According to r²SCAN+rVV10//rev-vdW-DF2, monoclinic TiCl4 (tetrachlorotitanium) (P2_1/c, monoclinic) (remark: has imaginary modes; on a k-mesh that can miss the band edges) has a theoretical band gap of 3.63 eV. According to RPBE//rev-vdW-DF2, the reaction Al(CH3)2* + WO2Cl2* → Al(CH3)2Cl* + WO2Cl* on W(110) (remark: this method puts whole depositions too far uphill; a pose with a barely broken bond is lower) has a surface reaction energy ΔE, each adsorbate in its own cell of -0.48 eV. According to r²SCAN-D4//ωB97X-D3(BJ), the gas-phase dissociative ionization e⁻ + IrCp(CO)(PMe3) → IrCp(CO)⁺ + PMe3 + 2 e⁻ (remark: not checked against measurements) has a minimum energy thermochemically required for the reaction at 0 K of 10.19 eV. According to DD-PBE0 on HSE06 geometries, the point defect Mo_Si in diamond cubic elemental silicon (Fd-3m, cubic) (charge 0, spin 1, about Td symmetry, nucleus: Mo with 4 Si at 2.44 to 2.45 Å, part of the defect and with the most spin) has a net unpaired spin inside the atomic Voronoi polyhedron of 1.695 electrons. According to DFT (PBEsol), the Σ29 (423)[11-2] symmetric tilt grain boundary in bcc Nb (remark: not checked against measurements) has an ideal work of separation of 4.09 J/m². According to rev-vdW-DF2, SiH2I2* on Co/Si-terminated CoSi2(110) (remark: this method missed its lab check) has a chemisorption or physisorption energy (negative if bound) of -0.98 eV and a ΔE_form with HI, SiH4 and H2 gases as the energy reference of -2.31 eV. According to r²SCAN+rVV10, a freestanding (110)-oriented tetragonal Hf0.5Zr0.5O2 (P42/nmc) thin film with a thickness of 6 cation layers (Miller indices referred to a 3.6 × 3.6 × 5.2 Å cell, alternating Hf and Zr planes, 1 H2O adsorbed per 26 Å² cell on each surface) (remark: not checked against measurements; it may have no barrier to the lower form; only metastable) has an out-of-plane distance between metal-ion layers 1 and 2, numbered from each free surface and averaged over the two of 2.560 Å, an out-of-plane distance between metal-ion layers 2 and 3, numbered from each free surface and averaged over the two of 2.518 Å and an out-of-plane distance between metal-ion layers 3 and 4, numbered from each free surface and averaged over the two of 2.570 Å. At the ωB97M-V/SMD//B3LYP-D4 level, the breaking of the Ga-Sb bond in a cluster model of GaSb, Ga(OH)2(H2O)-SbH2, on reaction with HCl in the aqueous phase (3 more waters included explicitly, 1 mol dm⁻³ etchant with its components already associated, metal first takes up the new ligand) (remark: this method missed its lab check; includes the metal's uptake of water; the metal may hold too few waters) shows a ΔEel(separated reactants → reactant complex) of -102.3 kJ mol⁻¹, a relative electronic energy of TS1 (Ga–Cl bond forming, separated reactants = 0) of -81.3 kJ mol⁻¹, an electronic energy of the first intermediate (bond intact, new non-water ligand on the metal) relative to the separated reactants of -113.9 kJ mol⁻¹, a TS2 electronic energy (2 × H transfer, vs. free reactants) of 3.2 kJ mol⁻¹, a second-intermediate electronic energy (bond not yet cleaved, incoming non-water group coordinated to the metal, zero at infinitely separated reactants) of -39.2 kJ mol⁻¹ and an electronic energy of the third transition state relative to the separated reactants (Ga-O forms and Ga-Sb breaks) of -34.9 kJ/mol. According to HSE06 hybrid DFT, the point defect La_Mo in 2H-molybdenum(IV) selenide (P6_3/mmc, hexagonal) (remark: the carriers may be the host's own; less sure for a partly filled d or f shell; not checked against measurements) has a charge-state transition level (-1/-2) referenced to the VBM of 0.79 eV and a charge-state transition level (-1/-2) under the CBM of 0.63 eV. At the r²SCAN+rVV10 level, a top Ga atom (originally bonded to 5 F) carrying 2 acac (the surface has 2 F fewer) on GaF3 (amorphous) (periodic surface cell, 1.39 nm² in area) (remark: a state may be metastable; one site of one small amorphous model) shows a Ga Bader charge of 2.12 e, a net Bader charge of all ligands of -1.18 e, an outward displacement Δz of the gallium atom of 0.31 Å, a shortest gallium–surface bond length of 1.93 Å and a number of remaining Ga–surface bonds of 2. According to r²SCAN-D4//PBE0-D3(BJ), the gas-phase reaction SnMe3(NEtMe) → SnMe3 + NEtMe (remark: not checked against measurements) has a ΔH_diss(298 K) of the bond of 234.8 kJ mol⁻¹. According to ωB97M-V without VV10//ωB97X-D3(BJ), gaseous Ir(acac)3 (name: tris(acetylacetonato)iridium) (remark: not checked against measurements) has a mean static electronic polarizability volume α′ of 37.6 Å³. At the rev-vdW-DF2//r²SCAN+rVV10 level, MeSO3H adsorbed on amorphous SiO2 with 4.1 OH per nm² (adsorbed as the whole molecule, 0.69 per square nanometre) (remark: the same calculation in r2SCAN+rVV10 missed its lab check; distant slab atoms move, so it may depend on the cell's size; one small patch, and a learned potential made the glass; the surface is metastable, as it has a lower form) shows an E_slab+ads − E_slab − E_ads,free of -1.06 eV. According to r²SCAN+rVV10, O-deficient, Sc-doped monoclinic Hf0.5Zr0.5O2 (P21/c), 18.8% of cation sites holding Sc and 4.69% of O sites empty for charge neutrality (cell and ions relaxed to zero stress, single Hf13Zr13Sc6O61 SQS cell) has an effective coordination number of O of 3.4 and a mean bond length around O of 2.125 Å. At the r2SCAN meta-GGA level, a Ga atom (bonded to 4 O; 2.88 Å from the defect) at an O vacancy holding one H (charge -1; as H on metal; the missing O was bonded to 1 In and 2 Ga; nearest metals In at 1.5 Å, Ga at 1.7 Å, Ga at 2.7 Å, Ga at 3.5 Å and In at 3.7 Å) in a-InGaO (In:Ga = 1:1) (remark: not checked against measurements; a learned potential made the glass; metals trap two of the electrons, and in HSE06 such forms are almost never as stable as charge +1; without the cell's charged background, about 0.2 eV higher per unit of positive charge; with the core hole its sign may differ) shows an initial-state Ga 1s core-level binding energy shift relative to the Ga average in the defect-free film of 0.10 eV and an initial-state gallium 1s core-electron binding energy minus that of the same atom without the defect of -0.04 eV. According to ωB97M-V//ωB97X-D3(BJ), gaseous Ta(NEt2)3 (name: tris(diethylamido)tantalum) has a multiplicity of the electronic ground state of 1. According to r²SCAN+rVV10 on rev-vdW-DF2 geometries, one Al atom on a free-standing 1H-TaS2 monolayer with a top-bottom S vacancy pair at the closest possible separation (remark: this method missed its lab check; noisy, as this method makes the sheet falsely magnetic) has an adsorption energy at the most stable site, relative to the isolated atom (positive = bound) of 3.93 eV, a saddle-point energy for passing through, measured from the free-atom limit of -1.78 eV, an energy of the most strongly bound site measured from the adatom state on the pristine sheet of -0.53 eV and an energy relative to an adatom on the pristine sheet at the transition state for passing through of 1.61 eV. According to r²SCAN+rVV10, a free-standing (011) slab of polar orthorhombic (Pca21) ZrO2 with 8 cation layers (polar axis c, in-plane lattice relaxed, with areas as cut, with 1 × (OH⁻ added on the positive face and H⁺ added on the negative face) per 38 Å² cell) (remark: not checked against measurements; sensitive to the arrangement of H; the k-mesh can miss a band edge) has an IP of the P+ surface of 7.05 eV, an ionisation potential at the negatively polarised face of 6.20 eV, a P+ surface electron affinity of 2.91 eV, an electron affinity of the negative polar surface of 2.06 eV and a theoretical band gap (counting any surface states) of 4.14 eV. According to r²SCAN+rVV10, HfCl4 adsorbed on a full inhibitor layer of aniline (bound by aniline + OH* → C6H6N* + H2O; 4.3 per nm²) on OH-terminated amorphous InGaZnO4 (6.9 OH nm⁻²) (1.16 nm² of surface per supercell) (remark: one patch of a glass that a learned potential made; the slab has a lower form) has a shortest distance from the molecule's Hf to an inhibitor's C of 2.99 Å, a precursor Hf height relative to the top of the undisturbed layer (highest heavy atom) of 0.9 Å and a net Bader charge of the adsorbed molecule of -0.06 e. According to rev-vdW-DF2, RuCp2 adsorbed on bare Co(0001) (coverage 1.19 per nm², reacted: split into RuC10H9 (on Co) and H (on Co), 1 C-H bond opened) (remark: the same calculation in r2SCAN+rVV10 missed its lab check; other products may be lower) has a reactive adsorption energy relative to the gas-phase molecule (negative = exothermic) of -1.10 eV. At the r²SCAN molecular dynamics level, one impact of a neutral 25 eV Ar atom on rearranged form of amorphous Si3N4 with F and NH (incident along the normal, on a line that passes 0.33 Å from H 1.0 Å below the top and 0.78 Å from N 1.8 Å below the top, slab at 0 K, at the moment of the greatest force on the projectile) (remark: one trajectory, not a mean; a learned potential made the glass) shows a force acting on the projectile of 16.0 eV/Å, a nearest-neighbour projectile–H separation dNN of 1.75 Å and a depth of the projectile relative to the highest host atom (positive below, negative above) of 0.33 Å. At the optB88-vdW//r²SCAN+rVV10 level, the reaction Ru(EtCp)2 → C14H17Ru* + H* (by C-H scission; Ru(EtCp)2 = bis(ethylcyclopentadienyl)ruthenium) at a full inhibitor layer of 3-hexyne (bound by hexyne → C6H9* + ½ H2; 3.3 per nm²) on bare Mo(110) (1.54 nm² cell) (remark: not checked against measurements; an unconfirmed saddle; the inhibitors move aside, over an unknown barrier) shows a ΔETS (vs. separated reactants) of 1.24 eV, an ETS − EIS, with the adsorbed state as initial state (IS) of 2.22 eV and a shift of the transition-state energy by the inhibitor, inhibited less uninhibited surface, each at its best site of 3.73 eV. At the RPBE//r²SCAN+rVV10 level, the reaction MoCl5 → MoCl4* + Cl* on bare (0001) face of ruthenium (1.01 nm² of surface per supercell) (remark: r2SCAN+rVV10 missed its lab check on barriers) shows an ETS − EIS, with the adsorbed state as initial state (IS) of 0.11 eV and a ΔETS (vs. separated reactants) of -2.89 eV. At the PBEsol on HSE06 geometries level, the point defect Ni_Hf in m-hafnium(IV) oxide (charge -2, spin 1, about C1 symmetry, nucleus: O with 3 Hf at 2.10 to 2.19 Å and 1 Ni at 2.20 Å, 2.2 Å from the atom with the most spin) shows a ¹⁷O isotropic hyperfine coupling constant of -17.5 MHz, an anisotropic part b of the ¹⁷O hyperfine interaction (A∥ = a_iso + 2b) of -4.04 MHz, a ¹⁷O quadrupole coupling constant of -1.54 MHz and a net unpaired spin inside the atomic Voronoi polyhedron of 0.045 electrons.